Simulation summary

crystal, space group, system, theory, remark, ⁶⁷Zn isotropic hyperfine interaction A_iso [MHz], ⁶⁷Zn anisotropic hyperfine constant b (A∥ = a + 2b) [MHz]
wurtzite ZnO, P63mc, "Cu on Zn's site next to S on O's site, charge +2, spin 1/2, about C1 symmetry, nucleus: Zn with 4 O at 1.91 to 2.03 Å and 1 Cu at 2.59 Å, 2.59 Å from the atom with the most spin", PBEsol on HSE06 geometries, the isotropic part lacks core polarization, -4.14, 1.10